Q: What does DFT (r2SCAN) give for Cr2GaV3 (P4/mmm, No. 123)?
A: The number of 4p electrons per gallium atom in filled states is 2.6 and the gallium 4p band centre (filled states only, Fermi level at zero) is -3.21 eV.

Task: estimate the r²SCAN+rVV10 result for C16H14Cl2CuN4S2 (P21/c).
Answer: average Cu Bader charge 1.00 e, average C Bader charge 0.24 e, average N Bader charge -1.29 e, average H Bader charge 0.09 e, average S Bader charge 0.13 e and average Cl Bader charge -0.63 e